Calculated properties

DFT (r2SCAN) predicts that a Zr-on-Ni substitution in spinel nickel orthogermanate (1 in 8) (remark: doubtful: the moment doesn't fit the electron count, so bands are partly filled on this k-mesh) has a net μ$_{spin}$ per cell of 12.29 Bohr magnetons and a largest local magnetic moment (spin contribution) of 1.646 Bohr magnetons. hybrid DFT (HSE06) gives a neutral Mo-on-Ge antisite (next to 2 Ge, 1 Mo and 5 Pd) in Ge$_3$MoPd$_2$ in Pmc2$_1$, No. 26 (24-atom cell, from the pure elements) (remark: doubtful: it includes the strain energy of another functional's geometry) an E$_f$ of 3.01 eV. HSEsol gives the (100) facet of GeSi$_3$ in P-4m2, No. 115 (9.7 Å film, hydrogen-capped) an ionisation energy of 4.96 eV. DFT (r2SCAN) gives K2SCl6 in C2/m (remark: doubtful) an average electron effective mass of 0.50 m0. vdW-DF2 gives a neutral Ta-on-Hf antisite in a sheet of Hf2TaSe6 (36-atom cell, from the pure elements) (remark: doubtful: it includes the strain energy of another functional's geometry) an E$_f$ of 1.55 eV. DFT (r2SCAN) predicts that FePt3Ni2 in P-1 has a volume per atom of 13.5 Å3/atom. DFT (r2SCAN) gives the (100) facet of KNaO$_5$SmTa in P4/nmm, No. 129 (8.5 Å film) a largest local magnetic moment (spin contribution) of 4.978 Bohr magnetons. hybrid DFT (HSE06) predicts that a Ga-on-Zn substitution in CuPd$_9$Zn$_2$ in P4/mmm, No. 123 (1 in 8) has an electronic DOS in a window of about ±0.4 eV centered on the Fermi energy of 0.627 states/eV per atom.